Calculated properties

tetragonal SeTeZn$_{2}$ (#122), Ni substituting for Zn
functional: r2SCAN+rVV10 with HSE06 band edges
unpaired-spin count for q = +1: 3
unpaired-spin count for q = 0: 2
unpaired-spin count for q = -1: 1

smithsonite (CO$_{3}$Zn), interstitial Li
functional: r2SCAN with HSE06 band edges
remark: further charges may be stable
unpaired-spin count for q = +1: 0.00
unpaired-spin count for q = 0: 1